DFT (r2SCAN) run on trigonal Mg3Sb2, +1.5% biaxial strain in the (0001) plane finished: unit-cell parameter a = 4.636 Å, c-axis length = 7.186 Å, mass density = 3.928 g/cm^3, average distance from each atom to its closest neighbor = 2.906 Å, minimum distance from Sb to its nearest neighbors = 2.847 Å, distance from antimony to the furthest atom in its first coordination sphere = 3.142 Å; vs lab value: unstrained Mg3Sb2 (P-3m1): density 3.99 g/cm³; unstrained Mg3Sb2 (α, La2O3 type, P-3m1): a = 4.582, c = 7.243 Å